Computed values

Task: estimate the DFT-r2SCAN result for orthorhombic CaGaO(BO3) (#37).
Answer: closest B–O contact distance 1.36 Å, closest Ga–O contact distance 1.81 Å and closest Ca–O contact distance 2.31 Å

Q: What does r2SCAN+rVV10 give for tetragonal AgGaSiSe4 (#82)?
A: The closest Si–Se contact distance is 2.29 Å, the closest Ga–Se contact distance is 2.43 Å and the closest Ag–Se contact distance is 2.63 Å.